- GeSe0.75Te0.25 (Pnma), random alloy: r²SCAN+rVV10 mean nearest-neighbour Ge–Se distance 2.56 Å, mean nearest-neighbour Ge–Te distance 2.75 Å
- Mo3Ge0.25Ga0.75 (Pm-3n), random alloy: r²SCAN mean nearest-neighbour Mo–Ge distance 2.76 Å, mean nearest-neighbour Mo–Ga distance 2.76 Å
- Sn₀.₅Ge₀.₅Se (Pnma, no. 62), random alloy: r²SCAN+rVV10 mean nearest-neighbour Ge–Se distance 2.57 Å, mean nearest-neighbour Sn–Se distance 2.76 Å
- Cu₂HgSnTe₀.₄S₃.₆ (I-42m, no. 121), random alloy: r²SCAN+rVV10 mean nearest-neighbour Cu–Te distance 2.57 Å, mean nearest-neighbour Cu–S distance 2.30 Å, mean nearest-neighbour Hg–Te distance 2.75 Å, mean nearest-neighbour Hg–S distance 2.57 Å, mean nearest-neighbour Sn–Te distance 2.72 Å, mean nearest-neighbour Sn–S distance 2.45 Å
- Sb₁.₄₂₉Bi₂.₅₇₁GeTe₇ (P-3m1, no. 164), random alloy: r²SCAN+rVV10 mean nearest-neighbour Bi–Te distance 3.15 Å, mean nearest-neighbour Sb–Te distance 3.10 Å
- RhAl0.5Mn0.5 (Pm-3m), random alloy: r²SCAN mean nearest-neighbour Rh–Al distance 2.59 Å, mean nearest-neighbour Rh–Mn distance 2.62 Å
- Mn₀.₂₅Mg₀.₇₅Te (P6₃mc, no. 186), random alloy: r²SCAN+rVV10 mean nearest-neighbour Mg–Te distance 2.79 Å, mean nearest-neighbour Mn–Te distance 2.74 Å
- Pb0.745Ca0.255S (Fm-3m), random alloy: r²SCAN+rVV10 mean nearest-neighbour Pb–S distance 2.97 Å, mean nearest-neighbour Ca–S distance 2.87 Å
- CuB₀.₂₅In₀.₇₅Se₂ (I-42d, no. 122), random alloy: r²SCAN mean nearest-neighbour In–Se distance 2.61 Å, mean nearest-neighbour B–Se distance 2.13 Å
- ZnFe₀.₅Cr₁.₅O₄ (Fd-3m, no. 227), random alloy: r²SCAN+U mean nearest-neighbour Cr–O distance 2.00 Å, mean nearest-neighbour Fe–O distance 2.03 Å
- CdS₀.₁₁₄Se₀.₈₈₆ (F-43m, no. 216), random alloy: r²SCAN+rVV10 mean nearest-neighbour Cd–Se distance 2.64 Å, mean nearest-neighbour Cd–S distance 2.55 Å
- Mg₀.₇₅Sc₀.₂₅Ni₂Sn (Fm-3m, no. 225), random alloy: r²SCAN mean nearest-neighbour Sc–Ni distance 2.66 Å, mean nearest-neighbour Mg–Ni distance 2.66 Å
- Ru₀.₂₅Mo₀.₇₅S₂ (R3m, no. 160), random alloy: r²SCAN+rVV10 mean nearest-neighbour Mo–S distance 2.41 Å, mean nearest-neighbour Ru–S distance 2.38 Å
- RhZn₀.₅Al₀.₅ (Pm-3m, no. 221), random alloy: r²SCAN mean nearest-neighbour Rh–Al distance 2.57 Å, mean nearest-neighbour Rh–Zn distance 2.59 Å
- BaSn₀.₆₁₉Ti₀.₃₈₁O₃ (Pm-3m, no. 221), random alloy: r²SCAN mean nearest-neighbour Ti–O distance 2.00 Å, mean nearest-neighbour Sn–O distance 2.07 Å
- HfS0.481Te1.519 (P-3m1), random alloy: r²SCAN+rVV10 mean nearest-neighbour Hf–S distance 2.54 Å, mean nearest-neighbour Hf–Te distance 2.88 Å
- AlAs₀.₇₅₄P₀.₂₄₆ (F-43m, no. 216), random alloy: r²SCAN mean nearest-neighbour Al–P distance 2.39 Å, mean nearest-neighbour Al–As distance 2.45 Å
- SrGe₀.₃₇₅Si₀.₆₂₅O₃ (C2/c, no. 15), random alloy: r²SCAN mean nearest-neighbour Si–O distance 1.63 Å, mean nearest-neighbour Ge–O distance 1.75 Å
- CaV1.25Sc0.75O4 (P21/c), random alloy: r²SCAN+U mean nearest-neighbour V–O distance 2.05 Å, mean nearest-neighbour Sc–O distance 2.11 Å
- ZnSnAs0.75P1.25 (I-42d), random alloy: r²SCAN+rVV10 mean nearest-neighbour Zn–As distance 2.45 Å, mean nearest-neighbour Zn–P distance 2.37 Å, mean nearest-neighbour Sn–As distance 2.60 Å, mean nearest-neighbour Sn–P distance 2.53 Å
- Ag1.875Cu1.125PS4 (Pmn21), random alloy: r²SCAN mean nearest-neighbour Ag–S distance 2.55 Å, mean nearest-neighbour Cu–S distance 2.32 Å
- GaN₀.₀₂₂Sb₀.₉₇₈ (F-43m, no. 216), random alloy: r²SCAN+rVV10 mean nearest-neighbour Ga–Sb distance 2.64 Å, mean nearest-neighbour Ga–N distance 2.06 Å
- Sn₀.₀₅₁W₀.₉₄₉S₂ (R3m, no. 160), random alloy: r²SCAN+rVV10 mean nearest-neighbour W–S distance 2.41 Å, mean nearest-neighbour Sn–S distance 2.55 Å
- BP0.754As0.246 (F-43m), random alloy: r²SCAN mean nearest-neighbour B–P distance 1.97 Å, mean nearest-neighbour B–As distance 2.05 Å